(2×2)-O/Ru(0001) (0.25 ML, hcp hollow), F atom (bonded to N; one of 3 alike) of intact adsorbed NF3, areal coverage of 0.99 per square nanometer by RPBE ΔSCF on r2SCAN+rVV10 geometries (remark: its lab check passed, but had no case like this; at best metastable, as a reacted form is lower) => core-level F 1s binding energy (from the Fermi level, calibrated to one measured line) 686.08 eV